When Sn$_{2}$Hf$_{2}$Sc$_{2}$N (I4/mmm, #139) is calculated with r2SCAN meta-GGA, the ΔH$_{f}$ is -0.96 eV atom⁻¹.
When C13H18N2OS (Cc) is calculated with r2SCAN+rVV10, the elastic tensor component C$_{46}$ is -0.8 GPa.
We ran r2SCAN+rVV10 shifted to the HSE06 gap on C$_{10}$H$_{8}$N$_{2}$O$_{8}$ (P2$_{1}$/c, #14) and found that its refractive index extrapolated to infinite wavelength is 1.84, its clamped-ion dielectric permittivity ε(∞) is 3.40, its RI at 589 nm is 1.92, its long-wavelength birefringence is 0.513, its birefringence (λ = 589 nm) is 0.602 and its Abbe no. is 14.
We ran r2SCAN meta-GGA on IrCo$_{2}$Nb$_{2}$ (P4/mbm, #127) and found that its volume-normalized absorption cross section of a small nanosphere in water (400–700 nm) is 7.5 μm²/μm³ and its volume-normalized absorption cross section of a small nanosphere in water (700–1350 nm) is 2.8 μm²/μm³.
When TaNbB2 (Amm2) is calculated with r2SCAN meta-GGA, the width of the hyperbolic frequency range is 0.00 eV and the mean interband ε″ (800–2500 nm) is 34.
When InSr$_{4}$Si$_{3}$ (Pmm2, #25) is calculated with r2SCAN meta-GGA, the mean interband ε″ (800–2500 nm) is 8.7.
We ran r2SCAN+rVV10 on C12H12Br2CdN2 (C2/c) and found that its dE_g/dP is -210 meV/GPa, its theoretical volume deformation potential of the band gap a$_{V}$ is 2.82 eV, its theoretical a$_{V}$ (lowest direct gap) is 2.82 eV and its inverse volume compressibility is 13.4 GPa.
When YCr6P4 (P-6m2) is calculated with r2SCAN meta-GGA, the DOS at the Fermi level is 0.32 per eV per atom.
We ran HSE06 hybrid DFT on LaCeF6 (Amm2) and found that its magnitude of the largest Ce magnetic moment within atomic spheres is 0.95 μ_B.
We ran r2SCAN meta-GGA on Pu7O12 (R-3) and found that its total spin mag. moment incl. SO coupling is 30.95 μB per formula unit.
When W$_{2}$GaKO$_{8}$ (P-3m1, #164) is calculated with r2SCAN meta-GGA, the NN W–O separation is 1.74 angstrom, the NN Ga–O separation is 1.95 angstrom and the NN K–O separation is 2.83 angstrom.
We ran r2SCAN+rVV10 on RbLaGeSe4 (P21) and found that its average electron effective mass is 0.90 m_e.